DFT results

crystal & symmetry & system & functional & remark & result \\
\hline
tetragonal In$_2$AsP & P-4m2, No. 115 & ε$_{biax}$ = -2.4% in the (001) plane & DFT (PBEsol) & doubtful: the gap is so narrow that the bands may be crossed or inverted & theoretical min. direct gap 0.076 eV \\
Ni2Ge & P63/mmc & at 6 GPa & vdW-DF & - & mean atomic volume 12.2 Å3/atom \\
CdZnO2 & P3m1 & -2.25% biaxial strain in the (0001) plane, other dimensions held & HSE06 hybrid DFT & - & theoretical min. direct gap 1.465 eV \\
LiAgCO3 & P1 & P1 order with 67% unlike pairs & r2SCAN meta-GGA & doubtful: it includes the strain energy of another functional's geometry & total energy minus that of the P21 configuration in which 67% of pairs are unlike 13.61 meV per atom \\